Computed values

Compound & Symmetry & Theory & Volume per atom [Å3/atom] \\
\hline
Hf3CuAl3Si2 & P-62m, No. 189 & MACE-MPA-0 (machine-learned potential) & 16.2 \\